Within r²SCAN+rVV10, a free-standing (001) film of 6 cation layers cut from monoclinic (P21/c) HfO2 (in-plane lattice relaxed, with areas as cut, bare) (remark: not checked against measurements) is found to have an avg. cation Bader charge, cation layer no. 1 from surface, avg. of both faces of 2.59 e, an avg. cation Bader charge, cation layer no. 2 from surface, avg. of both faces of 2.65 e and an avg. cation Bader charge, cation layer no. 3 from surface, avg. of both faces of 2.65 e. Within PBE0-D3(BJ)//ωB97X-D3(BJ), the reaction TiCl₃I(g) + e⁻ → TiCl₃(g) + I⁻(g) (remark: not checked against measurements) is found to have a thermodynamic threshold (T = 0 K) of -0.59 eV.